At the r2SCAN level, Sr₃YB₃O₉ in No. 148 shows an EFG tensor eigenvalue Vzz for Sr of 3.65 ×10²¹ V/m², an asymmetry parameter of the electric field gradient at Sr of 0.56, a modulus of the strontium nuclear quadrupole coupling e²Qq/h of 26.9 MHz, a highest ν_NQR(Sr) of 4.37 MHz, an EFG tensor eigenvalue Vzz for B of 2.70 ×10²¹ V/m² and an asymmetry parameter of the electric field gradient at B of 0.17.